Computed values

Pb3InPt4La2 (P-4m2) by PBEsol => DOS within ~0.2 eV of E_F 0.570 states/eV per atom
Hf2Ga3 (P-1) by r²SCAN-L => DOS within ~0.2 eV of E_F 0.554 states/eV per atom
Ni2N (dinickel nitride) (P42/mnm) by LDA (VWN) => DOS within ~0.2 eV of E_F 1.088 states/eV per atom
Pd4CrW (P4/mmm), at the lattice parameters of WMoPd4 by AM05 => DOS within ~0.2 eV of E_F 0.990 states/eV per atom
Hf3Ga2 (P4/mbm), +3% biaxial strain in the (001) plane by optB88-vdW => DOS within ~0.2 eV of E_F 0.951 states/eV per atom
In3Cu2Ni (P3m1) by PBEsol => DOS within ~0.2 eV of E_F 0.358 states/eV per atom
UCuP2 (I4/mmm), +3% biaxial strain in the (001) plane by AM05 => DOS within ~0.2 eV of E_F 1.489 states/eV per atom, spin polarization P close to the Fermi level 64.20 %, largest local magnetic moment (spin contribution) 1.355 μ_B
ZrSeTe (P3m1) by r²SCAN+D3(BJ) => DOS within ~0.2 eV of E_F 0.119 states/eV per atom, ΔE relative to P1 -5.88 meV atom⁻¹
Ag5Co2Ru3 (R-3m) by PBEsol => DOS within ~0.2 eV of E_F 1.394 states/eV per atom, spin polarization P close to the Fermi level -6.75 %, largest local magnetic moment (spin contribution) 1.820 μ_B
MoCr5AlGa (Pmm2), -2.4% biaxial strain in the (001) plane by PBEsol => DOS within ~0.2 eV of E_F 0.668 states/eV per atom, energy relative to the unstrained structure 23.09 meV atom⁻¹, average in-plane stress (σ_xx + σ_yy)/2 (tensile > 0) -12.90 GPa
AlCo7 (Fm-3m) by PBEsol+SOC => DOS within ~0.2 eV of E_F 1.392 states/eV per atom, largest local magnetic moment (spin contribution) 1.571 μ_B, largest single-atom μ_orb (magnitude) 0.080 μ_B
Sc3HfN4 (Cmmm), -1% uniaxial strain along [001] by PBEsol => DOS within ~0.2 eV of E_F 0.139 states/eV per atom, energy relative to the unstrained structure 1.620 meV atom⁻¹, tension-positive uniaxial stress -4.369 GPa